surface reaction Si₃H₈(a) → SiH₃SiH₂(a) + SiH₃(a) on Si-terminated CoSi₂(111) with Cl preadsorbed at 9.0 atoms nm⁻², 1.12 nm² cell
functional: r²SCAN+rVV10//rev-vdW-DF2
remark: not checked against measurements; the surface itself rearranges; the layer rearranges into a higher form than its reference, and a lower one may exist; an adsorbed state may be short-lived; may include a further rebuilding of the surface
ΔE_r (each adsorbed species calculated separately): 0.61 eV

amorphous InGaZnO4, reaction In-O + H2 → In-H + H-O of one molecule with one In-O bond, lowest found in a search over such bonds
functional: PBE0-D3(BJ) on r²SCAN+rVV10 geometries
remark: the same calculation in r2SCAN+rVV10 missed its lab check on reaction energies; a learned potential made the glass; the search is unsure in glasses with a metal; reducing the cations instead may be far more favourable; may be too high, as the bonds picked for it gave no value; includes a lasting rearrangement of the glass
energy change on reaction, starting from the free gas and the gas-free glass (negative when favoured): -0.14 eV

reaction HfHCp(NH)Cl* → HfHCp(NH)* + Cl* on Hf/N-terminated HfN(100)
functional: optB88-vdW//rev-vdW-DF2
remark: this method puts whole depositions too far uphill
ΔE_r (each adsorbed species calculated separately): -0.01 eV

α-cristobalite SiO2(101) with 4.9 single silanols per nm², reaction O-AlMe(OiPr)* + NH2 → O-AlMe(OCMe2)* + NH3 (hydrogen abstraction by a radical; following O-H* + AlMe2(OiPr) → O-AlMe(OiPr)* + CH4; the grafted Al is bonded to one O and one OH of the surface), 1.63 nm² cell
functional: RPBE//r²SCAN+rVV10
remark: not checked against measurements; other bonds change too
reaction energy from separated reactants to separated products: -0.65 eV
reaction energy from isolated reactants to adsorbed products (before desorption): -1.42 eV
gaseous product desorption energy: 0.77 eV